compound, symmetry, case, theory, remark, result
clean Cu(111), -, "reaction TaCl5 → TaCl4* + Cl* at a full inhibitor layer of aniline (bound by aniline → C6H6N* + ½ H2; 5.4 per nm²), 1.48 nm² slab cell, gas phase at 10 Pa", transition-state theory on r2SCAN+rVV10, "not checked against measurements; a surface atom is drawn up, over an unknown barrier; from a constrained structure, not a true saddle; its electronic state is in doubt; with estimated vibrations", Arrhenius activation energy of the reaction from the adsorbed state (400 °C) 2.58 eV; log10 of the prefactor of the reaction from the adsorbed state in s⁻¹ (400 °C) 12.8; log10 of the rate constant of the reaction from the adsorbed state in s⁻¹ (400 °C) -6.6; log10 of the reaction probability per collision (400 °C) -21.4
CoH(PF3)4 adsorbed on Si-terminated CoSi2(111), -, -, rev-vdW-DF2, -, zero-point energy change on adsorption 0 eV; net Bader charge on the adsorbate -0.14 e; work function change on adsorption (one adsorbate per 1.49 nm²) -0.02 eV; highest harmonic wavenumber of the adsorbate 1841 cm-1
reaction of adsorbed H2O with adsorbed O to give 2 adsorbed OH on Ni(111), -, -, harmonic transition-state theory on optB88-vdW//rev-vdW-DF2, the same calculation in rev-vdW-DF2 missed its lab check on barriers; a lower minimum lies just before the saddle, "log10 of the forward rate constant in s⁻¹ (200 °C, per site at unit coverages) 8.9; log10 of the forward rate constant in s⁻¹ (300 °C, per site at unit coverages) 9.4; log10 of the forward rate constant in s⁻¹ (400 °C, per site at unit coverages) 9.8"
dissociative electron attachment to gas-phase Ga(O)H yielding H⁻ and GaO, -, -, ωB97M-V//ωB97X-D3(BJ), not checked against measurements, thermochemical threshold energy at 0 K 2.17 eV
gaseous Zr(OMe)4(OH2), -, name: aquatetramethoxozirconium, binary-encounter-Bethe (BEB) theory on Hartree-Fock orbitals with an ωB97M-V threshold, not checked against measurements; Hartree-Fock's electronic state may differ from DFT's, total electron-impact ionization cross section at 70 eV 23.1 Å²; total electron-impact ionization cross section at 100 eV 23.3 Å²; total electron-impact ionization cross section at 200 eV 19.5 Å²; total electron-impact ionization cross section at 500 eV 11.9 Å²; total electron-impact ionization cross section at 1000 eV 7.31 Å²
gaseous SiH3(OSiMe3), -, name: (trimethylsiloxy)silane, ωB97M-V without VV10//ωB97X-D3(BJ), not checked against measurements, mean static electronic polarizability 13.6 Å³
"Sc-Ta co-doped m-ZrO2 (P21/c), 3.12 cat% Sc and 3.12 cat% Ta", -, "no applied stress, one SQS realization with cell contents Zr30ScTaO64", HSE, not checked against measurements, mean optical permittivity 4.52
NaPd3Si2, "Imm2, #44", "r2SCAN-relaxed structure, c < a < b", LAK + Boltzmann transport with a constant mean free path, not checked against measurements, "transverse orbital magnetoresistance Δρ/ρ (averaged over three axes, with field times mean free path at 100 T nm) 1.8 %; transverse orbital magnetoresistance Δρ/ρ (averaged over three axes, with field times mean free path at 1000 T nm) 58 %; longitudinal orbital magnetoresistance Δρ/ρ (averaged over three axes, with field times mean free path at 100 T nm) 0.62 %; longitudinal orbital magnetoresistance Δρ/ρ (averaged over three axes, with field times mean free path at 1000 T nm) 12 %"
"GeH4 on the clean TiN(111) surface, Ti-terminated", -, "coverage 1.08 per nm², reacted: split into GeH (on Ti) and 3 × H (on Ti), 3 Ge-H bonds opened", r2SCAN+rVV10, may include a change of the slab's magnetic state; the slab's magnetism is unchecked; the slab's magnetism is probably much exaggerated, nonlocal dispersion term of the adsorption energy -0.28 eV
clean Ru(0001), -, "reaction Mo(C6H6)2 → C12H11Mo* + H* (by C-H scission), supercell area of 1.01 nm²", r2SCAN+rVV10, crowded by its periodic images, Bader charge of the reacting Ru atom at the transition state 0.07 e; Bader charge of the reacting C atom at the transition state -0.30 e; Bader charge of the reacting H atom at the transition state -0.02 e
"missing oxygen atom in amorphous In-Ga-Zn oxide with In, Ga and Zn in the atomic ratio 4:1:1", -, "number of atoms: 174, sample index: 3, Fermi level: CBM, reference: ½O2", r²SCAN, a learned potential made the glass; not checked against measurements, lowest formation energy plus long-range migration barrier (charge +2) 2.89 eV
MoOCl4/(2×1)-O/Mo(110) with half a monolayer of threefold-site O, -, "adsorbed without dissociation, 0.89/nm²", rev-vdW-DF2, "partly dissociated, with a bond stretched by over 18%; at best metastable, as a reacted form is lower in r2SCAN+rVV10", shortest bond from adsorbate O to surface Mo 2.06 Å
an O vacancy holding one H in amorphous In-Ga-Zn oxide (In:Ga:Zn = 10:1:1), -, mean over 3 sites with 2 In + 1 Ga around the site, HSE, a learned potential made the glass; not checked against measurements, "reaction energy per H of filling the vacancy from H2 gas (negative if favourable) (charge 0 when empty and +1 when filled, Fermi level at the conduction band minimum) -0.60 eV; reaction energy per H of filling the vacancy from H2 gas (negative if favourable) (charge +2 when empty and +1 when filled, Fermi level at the conduction band minimum) -0.20 eV"
alpha-Ga2O3, R-3c, "interstitial Cu, in the growth that favours it most, with chemical potentials relative to the elements of 0 eV for Cu", r2SCAN with HSE06 band edges, a lower state may be missing; not checked against measurements, formation energy with Fermi level at valence band top (charge +2) -2.27 eV; formation energy with Fermi level at valence band top (charge +1) 0.47 eV; formation energy with Fermi level in mid gap 2.36 eV
"a-InGaZnO4 (low density, 4.75 g/cc)", -, "O atom (neighbours Ga at 1.84 Å (which has 4 O), Zn at 1.89 Å (3 O), In at 2.09 Å (4 O); 2.82 Å from the defect) at an O vacancy (charge +2; the missing O was bonded to 1 In, 1 Ga and 1 Zn; nearest metals In at 2.3 Å, Zn at 2.4 Å, Ga at 2.7 Å, Zn at 2.9 Å and Zn at 3.5 Å)", r2SCAN ΔSCF, "not checked against measurements; a learned potential made the glass; includes a lasting rearrangement of the glass; without the cell's charged background, about 0.2 eV higher per unit of positive charge", core-level O 1s binding-energy shift (relative to its element's mean in the defect-free film) 0.98 eV
Al3Ir, P63/mmc, -, GGA-PBEsol, not checked against measurements; the lattice has imaginary phonons at 295 K in one or more functionals, "product ρλ of resistivity and mean free path (constant mean free path, along a) 30.2 ×10⁻¹⁶ Ω m²; product ρλ of resistivity and mean free path (constant mean free path, along c) 16.5 ×10⁻¹⁶ Ω m²; product ρλ of resistivity and mean free path (constant mean free path, averaged over directions) 23.7 ×10⁻¹⁶ Ω m²"
non-crystalline In-Ga oxide of metal composition In:Ga = 2:1, -, "O atom (bonded to 1 In and 2 Ga; 3.93 Å from the defect) at interstitial H (charge -1; as a hydroxyl; nearest metals In at 2.4 Å, In at 2.5 Å, In at 2.6 Å, Ga at 2.8 Å and In at 3.1 Å)", r²SCAN, "such values missed their lab check; a learned potential made the glass; the structure isn't a minimum in HSE06; it may ionize in a larger cell; metals trap two of the electrons, and in HSE06 such forms are almost never as stable as charge +1", quadrupole coupling C_Q of ¹⁷O 4.12 MHz; field-gradient asymmetry η 0.41
conversion of HF and SiHCl(SiH3)2 to HCl and SiHF(SiH3)2 in an aqueous medium, -, "solutes in molecular (undissociated) form, 1 M in pure water, implicit solvation only", PBE0-D3(BJ)/SMD//B3LYP-D4, checked against only a few measurements; the continuum hydrates HF too weakly, Gibbs energy of reaction at 25 °C -7.7 kJ/mol
amorphous Si3N4 surface with 4.3 NH2 nm⁻² and 4.3 NH nm⁻², -, "WF6 adsorbed on a full inhibitor layer of acetylacetone (enol) (bound by Hacac + NH2* → C5H7O2* + NH3; 3.4 per nm²), less one molecule per cell,, supercell area of 1.16 nm²", transition-state theory on r2SCAN+rVV10, not checked against measurements; one patch of a glass that a learned potential made; the slab has a lower form; with estimated vibrations, Arrhenius activation energy of molecular desorption (400 °C) 0.33 eV; log10 of the prefactor of molecular desorption in s⁻¹ (400 °C) 15.5; log10 of the rate constant of molecular desorption in s⁻¹ (250 °C) 12.3; log10 of the rate constant of molecular desorption in s⁻¹ (400 °C) 13.0
substitutional Cl on the Ti site at the coherent C54 TiSi2(001)/O-terminated α-quartz SiO2(0001) interface, -, "interfacial area of 0.59 nm² per solute, 1:1 surface-cell matching, rotated 0.1°, strains of -2.9% and -3.4% applied to SiO2, a the shortest and c the longest lattice axis", GGA-PBEsol, "the same calculation in r2SCAN missed its lab check; an idealized interface, with no sites tried inside the SiO2; the fracture surfaces are metastable; the conductor would break within itself first; the bare oxygen-rich face may have a lower form", Rice-Wang change in the work of separation per solute atom (negative if embrittling) (solute on the TiSi2 fracture surface) -3.08 eV
rhombohedral aluminum trifluoride, -, arsenic at an interstitial site, HSE, the guest may have taken a host atom's site; this charge state isn't settled, "distance from the As atom to its nearest neighbour, F (charge 0) 1.77 Å; distance from the As atom to its nearest neighbour, Al (charge -2) 2.28 Å"
O vacancy near the interface of monoclinic-phase HfO2(001) on an amorphous SiO2 layer, -, "5.9 Å into the monoclinic HfO2 from interface 1, at a site bonded to 3 Hf, Fermi level at the VBM of monoclinic HfO2, against O2 molecules", HSE, one site in one model; not checked against measurements, formation energy (charge +2) -1.03 eV; formation energy (charge +1) 2.54 eV; formation energy (charge 0) 6.59 eV; formation energy (charge -1) 12.01 eV; formation energy (charge -2) 17.57 eV
RhSi, P213, "free-standing 1.08 nm thick (111) film, 16 atomic layers, unlike faces with the top one Rh-terminated and cut 0.81 Å above the next Si layer", r²SCAN, -, relaxed interlayer spacing (layers 1 and 2 from the top) 0.655 Å; relaxed interlayer spacing (layers 2 and 3 from the top) 0.791 Å; relaxed interlayer spacing (layers 3 and 4 from the top) 0.882 Å
"a-HfO2 surface, F surface density 6.7 nm⁻²", -, "reaction Hf(CH3)2* + F* + CH4(g) → Hf(CH3)3* + HF(g) at a top Hf atom (originally bonded to 5 F and 1 O), cell area 1.19 nm²", HSE06-D3(BJ)//r2SCAN+rVV10, "not checked against measurements; a state may be metastable; one patch of a glass that a learned potential made; the surface is metastable, as it has a lower form", reaction energy of the ligand's uptake 2.58 eV